Relaxed structures from a DFT study of atomic H adsorbed on Si-terminated NiSi2(111) precovered with 7.8 CO per nm²

They can include metastable forms and reference structures, such as a clean host or a free molecule. Learned potentials proposed many of the starting structures, and made any amorphous part.

A slab (C9HNi36O9Si72), relaxed in rev-vdW-DF2 with the first 54 atoms held:
127
Lattice="11.5344 0 0 -5.7672 9.9891 0 0 0 27.5" pbc="T T F"
Si 0 2.22 6
Si 3.845 2.22 6
Si 7.69 2.22 6
Si -1.922 5.55 6
Si 1.922 5.55 6
Si 5.767 5.55 6
Si -3.845 8.879 6
Si 0 8.879 6
Si 3.845 8.879 6
Ni 1.922 1.11 6.785
Ni 5.767 1.11 6.785
Ni 9.612 1.11 6.785
Ni 0 4.44 6.785
Ni 3.845 4.44 6.785
Ni 7.69 4.44 6.785
Ni -1.922 7.769 6.785
Ni 1.922 7.769 6.785
Ni 5.767 7.769 6.785
Si 0 0 7.57
Si 3.845 0 7.57
Si 7.69 0 7.57
Si -1.922 3.33 7.57
Si 1.922 3.33 7.57
Si 5.767 3.33 7.57
Si -3.845 6.659 7.57
Si 0 6.659 7.57
Si 3.845 6.659 7.57
Si 1.922 1.11 9.139
Si 5.767 1.11 9.139
Si 9.612 1.11 9.139
Si 0 4.44 9.139
Si 3.845 4.44 9.139
Si 7.69 4.44 9.139
Si -1.922 7.769 9.139
Si 1.922 7.769 9.139
Si 5.767 7.769 9.139
Ni 0 0 9.924
Ni 3.845 0 9.924
Ni 7.69 0 9.924
Ni -1.922 3.33 9.924
Ni 1.922 3.33 9.924
Ni 5.767 3.33 9.924
Ni -3.845 6.659 9.924
Ni 0 6.659 9.924
Ni 3.845 6.659 9.924
Si 0 2.22 10.709
Si 3.845 2.22 10.709
Si 7.69 2.22 10.709
Si -1.922 5.55 10.709
Si 1.922 5.55 10.709
Si 5.767 5.55 10.709
Si -3.845 8.879 10.709
Si 0 8.879 10.709
Si 3.845 8.879 10.709
Si 7.688 0.014 12.278
Si -1.863 3.336 12.291
Si 1.971 3.299 12.278
Si 5.813 3.336 12.285
Si 0.026 6.644 12.283
Si 3.863 6.65 12.27
Si -3.811 6.675 12.292
Si -5.752 9.964 12.271
Si -1.892 9.966 12.285
Ni 3.904 2.199 13.047
Ni 1.954 5.524 13.041
Ni 3.817 8.874 13.007
Ni 0.059 2.178 13.064
Ni 7.75 2.255 13.058
Ni -1.899 5.568 13.113
Ni 5.799 5.565 13.054
Ni -3.827 8.89 13.102
Ni 0.025 8.85 13.096
Si 5.835 1.101 13.822
Si 9.645 1.088 13.822
Si 0.032 4.41 13.823
Si 3.892 4.425 13.802
Si 5.747 7.792 13.79
Si 1.998 1.105 13.902
Si 7.707 4.472 13.88
Si 1.94 7.733 13.885
Si -1.906 7.789 13.922
Si 0.1 2.092 15.417
Si 3.94 2.183 15.427
Si 7.81 2.307 15.394
Si 1.999 5.477 15.396
Si 5.836 5.578 15.442
Si 3.731 8.888 15.365
Si -1.84 5.538 15.458
Si 0.091 8.836 15.466
Si -3.875 8.866 15.476
Ni 5.92 1.115 16.117
Ni 0.064 4.334 16.131
Ni 3.942 4.399 16.099
Ni 5.691 7.809 16.058
Ni 9.648 1.099 16.159
Ni 7.747 4.505 16.293
Ni 1.93 7.647 16.316
Ni -1.921 7.789 16.308
Ni 2.043 1.085 16.365
Si 4.005 0.026 16.877
Si 2.013 3.345 16.898
Si 5.834 3.302 16.868
Si 0.091 6.466 16.931
Si 3.906 6.607 16.854
Si 7.59 6.756 16.947
Si -1.751 3.221 16.966
Si 5.656 9.898 16.962
Si 7.779 0.406 17.233
C 1.922 8.588 18.047
C 1.222 0.594 18.143
C 8.545 4.159 18.094
C -1.228 7.259 18.093
H 7.417 6.848 18.434
C 4.409 0.317 18.654
C 5.62 3.37 18.688
C 2.231 3.583 18.707
C 4.088 6.374 18.673
C 7.787 1.379 18.907
O 8.396 4.52 19.213
O -1.511 7.351 19.239
O 1.837 8.284 19.196
O 1.519 0.675 19.288
O 4.631 0.485 19.773
O 5.469 3.454 19.832
O 2.382 3.699 19.847
O 4.263 6.238 19.805
O 7.808 1.331 20.061

A slab (C9HNi36O9Si72), relaxed in rev-vdW-DF2 with the first 54 atoms held:
127
Lattice="11.5344 0 0 -5.7672 9.9891 0 0 0 27.5" pbc="T T F"
Si 0 2.22 6
Si 3.845 2.22 6
Si 7.69 2.22 6
Si -1.922 5.55 6
Si 1.922 5.55 6
Si 5.767 5.55 6
Si -3.845 8.879 6
Si 0 8.879 6
Si 3.845 8.879 6
Ni 1.922 1.11 6.785
Ni 5.767 1.11 6.785
Ni 9.612 1.11 6.785
Ni 0 4.44 6.785
Ni 3.845 4.44 6.785
Ni 7.69 4.44 6.785
Ni -1.922 7.769 6.785
Ni 1.922 7.769 6.785
Ni 5.767 7.769 6.785
Si 0 0 7.57
Si 3.845 0 7.57
Si 7.69 0 7.57
Si -1.922 3.33 7.57
Si 1.922 3.33 7.57
Si 5.767 3.33 7.57
Si -3.845 6.659 7.57
Si 0 6.659 7.57
Si 3.845 6.659 7.57
Si 1.922 1.11 9.139
Si 5.767 1.11 9.139
Si 9.612 1.11 9.139
Si 0 4.44 9.139
Si 3.845 4.44 9.139
Si 7.69 4.44 9.139
Si -1.922 7.769 9.139
Si 1.922 7.769 9.139
Si 5.767 7.769 9.139
Ni 0 0 9.924
Ni 3.845 0 9.924
Ni 7.69 0 9.924
Ni -1.922 3.33 9.924
Ni 1.922 3.33 9.924
Ni 5.767 3.33 9.924
Ni -3.845 6.659 9.924
Ni 0 6.659 9.924
Ni 3.845 6.659 9.924
Si 0 2.22 10.709
Si 3.845 2.22 10.709
Si 7.69 2.22 10.709
Si -1.922 5.55 10.709
Si 1.922 5.55 10.709
Si 5.767 5.55 10.709
Si -3.845 8.879 10.709
Si 0 8.879 10.709
Si 3.845 8.879 10.709
Si 7.707 0.021 12.279
Si -1.851 3.317 12.285
Si 1.958 3.305 12.282
Si 5.805 3.343 12.281
Si 0.021 6.645 12.286
Si 3.842 6.643 12.277
Si -3.799 6.658 12.28
Si -1.895 9.98 12.283
Si 5.781 9.959 12.273
Ni 5.8 5.578 13.012
Ni 3.828 8.862 13.031
Ni 0.065 2.166 13.086
Ni 3.895 2.21 13.062
Ni 7.745 2.264 13.069
Ni -1.887 5.528 13.114
Ni 1.922 5.518 13.093
Ni -3.825 8.877 13.067
Ni 0.036 8.875 13.05
Si 5.825 1.117 13.817
Si 9.643 1.091 13.831
Si 3.889 4.443 13.785
Si -1.89 7.774 13.842
Si 5.759 7.783 13.817
Si 2.002 1.095 13.883
Si 0.031 4.377 13.889
Si 7.692 4.485 13.889
Si 1.932 7.736 13.88
Si 7.787 2.328 15.401
Si 5.801 5.579 15.385
Si -3.876 8.874 15.414
Si 0.091 8.948 15.406
Si 3.745 8.878 15.391
Si 0.129 2.105 15.459
Si 3.898 2.221 15.453
Si -1.823 5.507 15.454
Si 1.905 5.507 15.473
Ni 5.888 1.182 16.124
Ni 3.902 4.456 16.054
Ni -1.903 7.789 16.138
Ni 5.718 7.793 16.117
Ni 9.643 1.092 16.161
Ni 2.057 1.038 16.309
Ni 0.056 4.301 16.294
Ni 7.712 4.54 16.341
Ni 1.902 7.701 16.292
Si -1.831 3.203 16.947
Si 5.777 3.361 16.888
Si 3.873 6.627 16.863
Si -0.051 6.688 16.889
Si -3.855 6.769 16.858
Si -1.762 9.966 16.879
Si 2.076 3.304 16.954
Si 5.675 9.907 16.963
Si 7.751 0.444 17.241
C 1.834 8.622 18.033
C 1.28 0.628 18.1
C 8.548 4.134 18.128
C 0.089 5.225 18.109
H 2.22 3.34 18.448
C 7.36 7.126 18.644
C 4.431 0.184 18.66
C 5.591 3.404 18.719
C 3.959 6.407 18.69
C 7.78 1.427 18.909
O 1.566 0.784 19.24
O 8.441 4.532 19.243
O 0.189 4.921 19.245
O 1.692 8.309 19.174
O 4.7 0.256 19.781
O 4.127 6.247 19.821
O 7.159 7.374 19.752
O 5.465 3.565 19.856
O 7.8 1.376 20.064

A slab (C9HNi36O9Si72), relaxed in rev-vdW-DF2 with the first 54 atoms held:
127
Lattice="11.5344 0 0 -5.7672 9.9891 0 0 0 27.5" pbc="T T F"
Si 0 2.22 6
Si 3.845 2.22 6
Si 7.69 2.22 6
Si -1.922 5.55 6
Si 1.922 5.55 6
Si 5.767 5.55 6
Si -3.845 8.879 6
Si 0 8.879 6
Si 3.845 8.879 6
Ni 1.922 1.11 6.785
Ni 5.767 1.11 6.785
Ni 9.612 1.11 6.785
Ni 0 4.44 6.785
Ni 3.845 4.44 6.785
Ni 7.69 4.44 6.785
Ni -1.922 7.769 6.785
Ni 1.922 7.769 6.785
Ni 5.767 7.769 6.785
Si 0 0 7.57
Si 3.845 0 7.57
Si 7.69 0 7.57
Si -1.922 3.33 7.57
Si 1.922 3.33 7.57
Si 5.767 3.33 7.57
Si -3.845 6.659 7.57
Si 0 6.659 7.57
Si 3.845 6.659 7.57
Si 1.922 1.11 9.139
Si 5.767 1.11 9.139
Si 9.612 1.11 9.139
Si 0 4.44 9.139
Si 3.845 4.44 9.139
Si 7.69 4.44 9.139
Si -1.922 7.769 9.139
Si 1.922 7.769 9.139
Si 5.767 7.769 9.139
Ni 0 0 9.924
Ni 3.845 0 9.924
Ni 7.69 0 9.924
Ni -1.922 3.33 9.924
Ni 1.922 3.33 9.924
Ni 5.767 3.33 9.924
Ni -3.845 6.659 9.924
Ni 0 6.659 9.924
Ni 3.845 6.659 9.924
Si 0 2.22 10.709
Si 3.845 2.22 10.709
Si 7.69 2.22 10.709
Si -1.922 5.55 10.709
Si 1.922 5.55 10.709
Si 5.767 5.55 10.709
Si -3.845 8.879 10.709
Si 0 8.879 10.709
Si 3.845 8.879 10.709
Si 7.704 0.017 12.281
Si -1.863 3.318 12.288
Si 1.965 3.309 12.279
Si 5.806 3.345 12.284
Si 0.025 6.646 12.289
Si -3.814 6.67 12.292
Si 3.855 6.65 12.28
Si -1.885 9.976 12.27
Si 5.783 9.956 12.273
Ni 3.898 2.197 13.03
Ni 3.827 8.865 13.043
Ni 0.062 2.168 13.064
Ni 7.738 2.258 13.073
Ni -1.903 5.538 13.083
Ni 1.947 5.531 13.072
Ni 5.791 5.574 13.059
Ni -3.809 8.899 13.08
Ni 0.032 8.87 13.058
Si 5.822 1.11 13.831
Si 9.639 1.093 13.832
Si 0.035 4.403 13.818
Si 3.884 4.422 13.794
Si 5.771 7.795 13.8
Si 2.009 1.112 13.903
Si 7.692 4.479 13.895
Si 1.93 7.742 13.887
Si -1.887 7.773 13.862
Si 0.11 2.092 15.417
Si 3.929 2.2 15.414
Si 7.793 2.328 15.414
Si -1.858 5.494 15.436
Si -3.853 8.903 15.434
Si 0.091 8.928 15.428
Si 3.751 8.86 15.418
Si 1.978 5.528 15.47
Si 5.78 5.599 15.458
Ni 5.895 1.166 16.142
Ni 0.06 4.337 16.115
Ni 3.907 4.412 16.071
Ni 5.741 7.827 16.079
Ni 9.641 1.107 16.163
Ni -1.884 7.774 16.162
Ni 7.713 4.532 16.337
Ni 1.898 7.7 16.292
Ni 2.071 1.083 16.385
Si -0.017 6.579 16.843
Si -3.848 6.77 16.85
Si 2.01 3.349 16.883
Si 5.791 3.34 16.906
Si 3.901 6.619 16.93
Si -1.751 9.964 16.909
Si -1.765 3.237 16.96
Si 5.672 9.925 16.956
Si 7.759 0.428 17.236
C 1.924 8.6 18.03
C 1.25 0.603 18.142
C 8.58 4.152 18.128
H 3.951 6.518 18.432
C -0.064 6.112 18.631
C 7.173 7.075 18.599
C 4.436 0.128 18.697
C 5.608 3.484 18.727
C 2.197 3.671 18.681
C 7.754 1.426 18.905
O 8.462 4.562 19.238
O 1.893 8.284 19.178
O 1.533 0.687 19.292
O 6.872 7.287 19.692
O 4.694 0.228 19.819
O 2.345 3.85 19.813
O -0.161 5.878 19.755
O 5.445 3.648 19.86
O 7.748 1.358 20.06

A slab (C9HNi36O9Si72), relaxed in rev-vdW-DF2 with the first 54 atoms held:
127
Lattice="11.5344 0 0 -5.7672 9.9891 0 0 0 27.5" pbc="T T F"
Si 0 2.22 6
Si 3.845 2.22 6
Si 7.69 2.22 6
Si -1.922 5.55 6
Si 1.922 5.55 6
Si 5.767 5.55 6
Si -3.845 8.879 6
Si 0 8.879 6
Si 3.845 8.879 6
Ni 1.922 1.11 6.785
Ni 5.767 1.11 6.785
Ni 9.612 1.11 6.785
Ni 0 4.44 6.785
Ni 3.845 4.44 6.785
Ni 7.69 4.44 6.785
Ni -1.922 7.769 6.785
Ni 1.922 7.769 6.785
Ni 5.767 7.769 6.785
Si 0 0 7.57
Si 3.845 0 7.57
Si 7.69 0 7.57
Si -1.922 3.33 7.57
Si 1.922 3.33 7.57
Si 5.767 3.33 7.57
Si -3.845 6.659 7.57
Si 0 6.659 7.57
Si 3.845 6.659 7.57
Si 1.922 1.11 9.139
Si 5.767 1.11 9.139
Si 9.612 1.11 9.139
Si 0 4.44 9.139
Si 3.845 4.44 9.139
Si 7.69 4.44 9.139
Si -1.922 7.769 9.139
Si 1.922 7.769 9.139
Si 5.767 7.769 9.139
Ni 0 0 9.924
Ni 3.845 0 9.924
Ni 7.69 0 9.924
Ni -1.922 3.33 9.924
Ni 1.922 3.33 9.924
Ni 5.767 3.33 9.924
Ni -3.845 6.659 9.924
Ni 0 6.659 9.924
Ni 3.845 6.659 9.924
Si 0 2.22 10.709
Si 3.845 2.22 10.709
Si 7.69 2.22 10.709
Si -1.922 5.55 10.709
Si 1.922 5.55 10.709
Si 5.767 5.55 10.709
Si -3.845 8.879 10.709
Si 0 8.879 10.709
Si 3.845 8.879 10.709
Si 7.711 0.02 12.263
Si -1.856 3.316 12.285
Si 1.956 3.3 12.284
Si 5.805 3.341 12.286
Si 0.02 6.642 12.281
Si 3.845 6.637 12.28
Si -3.802 6.656 12.295
Si -1.889 9.979 12.281
Si 5.786 9.954 12.272
Ni 5.795 5.568 13.04
Ni 0.052 8.876 13.031
Ni 3.824 8.861 13.018
Ni 0.056 2.161 13.077
Ni 3.897 2.206 13.061
Ni 7.744 2.251 13.058
Ni -1.884 5.523 13.127
Ni 1.918 5.517 13.083
Ni -3.815 8.882 13.083
Si 5.83 1.109 13.817
Si 9.636 1.082 13.826
Si 3.88 4.437 13.804
Si -1.873 7.777 13.818
Si 5.762 7.786 13.791
Si 1.997 1.098 13.902
Si 0.027 4.369 13.91
Si 7.695 4.468 13.878
Si 1.934 7.736 13.877
Si 0.087 2.08 15.441
Si 3.916 2.197 15.445
Si 7.787 2.312 15.389
Si 5.818 5.584 15.434
Si -3.859 8.857 15.447
Si 0.107 8.942 15.389
Si 3.743 8.873 15.373
Si -1.855 5.527 15.483
Si 1.893 5.519 15.459
Ni 5.894 1.163 16.126
Ni 3.888 4.445 16.084
Ni -1.868 7.798 16.093
Ni 5.72 7.8 16.064
Ni 9.624 1.073 16.158
Ni 2.047 1.048 16.348
Ni 0.04 4.289 16.333
Ni 7.713 4.514 16.29
Ni 1.917 7.694 16.3
Si 3.893 6.641 16.848
Si 2.047 3.295 16.902
Si 5.783 3.338 16.871
Si -0.043 6.695 16.876
Si -3.853 6.778 16.906
Si -1.76 9.96 16.89
Si 9.68 3.184 16.963
Si 5.654 9.887 16.955
Si 7.746 0.43 17.253
C 1.847 8.604 18.039
C 1.229 0.561 18.131
C 8.492 4.144 18.11
C 0.013 5.294 18.156
H -3.908 6.918 18.399
C 4.406 0.226 18.673
C 2.47 3.41 18.693
C 5.584 3.355 18.696
C 4.084 6.456 18.672
C 7.821 1.399 18.92
O 8.36 4.538 19.22
O 1.719 8.282 19.18
O 1.533 0.631 19.275
O -0.02 5.009 19.3
O 4.692 0.293 19.79
O 2.608 3.528 19.833
O 5.521 3.471 19.846
O 4.287 6.308 19.797
O 7.865 1.374 20.074
